Crystal, Space group, Method, Valence-band separation E_v1 − E_v2 [eV]
MgSb2Te4, C2/m, r2SCAN+rVV10, 0.49
SrBaTe4, P4/nbm, r2SCAN+rVV10, 0.27
Ga4SiO8, C2/m, r2SCAN meta-GGA, 0.34
LaSi3N5, P2_12_12_1, r2SCAN meta-GGA, 0.00
In2Se3, Cc, r2SCAN+rVV10, 0.12
AlAgFr2I6, Fm-3m, r2SCAN+rVV10, 0.00
NaYC2N4, Pbcn, r2SCAN meta-GGA, 0.00
In2O3 (diindium trioxide), P6_3/mmc, r2SCAN meta-GGA, 0.00
LaPbKBr6, P-31c, r2SCAN+rVV10, 0.00
TiCu2Li2S4, I-42m, r2SCAN meta-GGA, 0.22
ZnSr2AsP, Cmc2_1, r2SCAN+rVV10, 0.08
Pb2NaCsCl6, R3, r2SCAN+rVV10, 1.35
LiK2GeBr5, Cmc2_1, r2SCAN+rVV10, 0.09
Sr2Sb3, P2_1/c, r2SCAN+rVV10, 0.00
K2UTiS6, Cm, r2SCAN meta-GGA, 0.05
Zn2Na2Si2O7, Ama2, r2SCAN meta-GGA, 0.00
NaPbBr2Cl, Cmcm, r2SCAN+rVV10, 0.00
C17H20Br2O, P21, r2SCAN+rVV10, 0.60
BaBe2B2O6, C2/c, r2SCAN meta-GGA, 0.00
Tm2Na2B2TeO10, P2_1/c, r2SCAN meta-GGA, 0.00
ScLaS3, Pnma, r2SCAN meta-GGA, 0.06
CsAlH, R-3m, r2SCAN+rVV10, 0.00
elpasolite LuLiCs2Cl6, -, r2SCAN+rVV10, 0.00
C3H5N3O4S, P-1, r2SCAN+rVV10, 0.02